Calculated properties

Within HISS, a near-interface As dangling-bond trap with Al, Ga and In back bonds (one of each) for Al₂O₃ on As-terminated In₀.₅Ga₀.₅As(001) (1.0 Å into the In0.5Ga0.5As from interface 2, the lower As-terminated (001) face of In0.5Ga0.5As against Al2O3, total charge 0, reaction: As-H + NH3 → As-NH2 + H2) (remark: one path at one site in one model; an end point may not be fully relaxed; the path dips below its end; not checked against measurements) is found to have an E_FS relative to isolated neutral passivated site + NH₃(g) of 1.79 eV.
Within HSE06, a Si dangling bond (two O neighbors and one Si neighbor) near the interface between SiO₂ and Si₀.₇₅Ge₀.₂₅(110) pseudomorphically strained to Si (1.4 Å into the amorphous SiO2 from interface 1, total charge 0, reaction: Si-H + NH3 → Si-NH2 + H2) (remark: one path at one site in one model; an end point may not be fully relaxed; not checked against measurements) is found to have an E_FS relative to isolated neutral passivated site + NH₃(g) of 0.48 eV.